DD-PBE0 on HSE06 geometries run on monoclinic HfO2 (space group P21/c), Os on Hf's site, charge +2, spin 1, about C1 symmetry, nucleus: O with 1 Os at 1.93 Å and 2 Hf at 2.17 to 2.19 Å, 1.93 Å from the atom with the most spin finished: isotropic ¹⁷O hyperfine constant A_iso = -6.19 MHz, anisotropic ¹⁷O hyperfine coupling constant b (A∥ = a + 2b) = -10.9 MHz, e²qQ/h for ¹⁷O = -6.00 MHz, spin density integrated over the atom's Voronoi cell = 0.182 electrons